Calculated properties

formula	space group	theory	λ_ep⟨(ħω)²⟩ with the r²SCAN functional [meV²]	logarithmic moment ω_log of the Eliashberg spectral function at the r2SCAN level [meV]
Ag3Al	R3	r2SCAN meta-GGA	58	12.7
Ca2Pt3Sn5	Cmc21	r2SCAN meta-GGA	47	10.6